(PH4)Cl·3HF (P1, #1) by r2SCAN+rVV10 => elastic shear modulus 7 GPa, E-modulus 18 GPa
Cu5Te4 (Pmm2, #25) by r2SCAN => elastic shear modulus 19 GPa, E-modulus 49 GPa
β′-Mg9Si5 by r2SCAN => elastic shear modulus 43 GPa, E-modulus 104 GPa
Ni2Cr2Ge2O9 (P-3c1, #165) by r2SCAN+U => elastic shear modulus 107 GPa, E-modulus 275 GPa